Simulation summary

decomposition of surface-bound CHCO to surface-bound CHC and oxygen adatom on Cu(111) by rev-vdW-DF2 (remark: not checked against measurements) => reaction energy (each species adsorbed separately) 0.97 eV
step in which surface-bound cyclopentadienyl reacts with one O adatom to leave the CCHCHCHCH ring and OH bound to Mo(110) by optB88-vdW//rev-vdW-DF2 (remark: not checked against measurements) => reaction energy (each species adsorbed separately) 0.82 eV